Simulation summary

- tetragonal Br3EuSbYb2 (P4/mmm), Mössbauer signal from 151Eu nuclei: r²SCAN+rVV10 chemical isomer shift of europium with respect to EuF3 -11.8 mm/s, eQV_zz(Eu) -21.08 mm/s, Eu-site Vzz -16.8 ×10²¹ V/m², EFG asymmetry parameter η at the Eu site 0.00
- tetragonal EuGa4 (I4/mmm), Mössbauer signal from 151Eu nuclei: r²SCAN chemical isomer shift of europium with respect to EuF3 -11.1 mm/s, eQV_zz(Eu) 4.11 mm/s, Eu-site Vzz 3.27 ×10²¹ V/m², EFG asymmetry parameter η at the Eu site 0.00
- orthorhombic BaEu2Mn2O7 (Cmcm), Mössbauer signal from 151Eu nuclei: r²SCAN chemical isomer shift of europium with respect to EuF3 -4.1 mm/s
- LiTl2EuCl6 (P21/c), 151Eu Mössbauer spectrum: r²SCAN+rVV10 chemical isomer shift of europium with respect to EuF3 -0.1 mm/s
- monoclinic CaEu2O6Ta (P21/c), Mössbauer signal from 151Eu nuclei: r²SCAN chemical isomer shift of europium with respect to EuF3 -5.9 mm/s
- tetragonal BaCl10Eu2Sr2 (I4/mmm), Mössbauer signal from 151Eu nuclei: r²SCAN+rVV10 chemical isomer shift of europium with respect to EuF3 -14.9 mm/s, eQV_zz(Eu) 1.11 mm/s, Eu-site Vzz 0.88 ×10²¹ V/m², EFG asymmetry parameter η at the Eu site 0.00
- matlockite-type ClEuO, Mössbauer signal from 151Eu nuclei: r²SCAN chemical isomer shift of europium with respect to EuF3 0.6 mm/s
- trigonal EuGe2MgNi2 (P-3m1), Mössbauer signal from 151Eu nuclei: r²SCAN chemical isomer shift of europium with respect to EuF3 -8.7 mm/s, eQV_zz(Eu) -4.24 mm/s, Eu-site Vzz -3.37 ×10²¹ V/m², EFG asymmetry parameter η at the Eu site 0.04
- hexagonal Cl2EuF12Ra6 (P-6), Mössbauer signal from 151Eu nuclei: r²SCAN chemical isomer shift of europium with respect to EuF3 -15.0 mm/s, eQV_zz(Eu) 15.25 mm/s, Eu-site Vzz 12.1 ×10²¹ V/m², EFG asymmetry parameter η at the Eu site 0.00
- EuAg2Zn3 (P6/mmm), 151Eu Mössbauer spectrum: r²SCAN chemical isomer shift of europium with respect to EuF3 -8.6 mm/s, eQV_zz(Eu) 9.35 mm/s, Eu-site Vzz 7.44 ×10²¹ V/m², EFG asymmetry parameter η at the Eu site 0.00
- EuScO3 (Pnma), 151Eu Mössbauer spectrum: r²SCAN chemical isomer shift of europium with respect to EuF3 1.0 mm/s
- Ce3EuO4Cl4 (Pmm2), 151Eu Mössbauer spectrum: r²SCAN chemical isomer shift of europium with respect to EuF3 -7.0 mm/s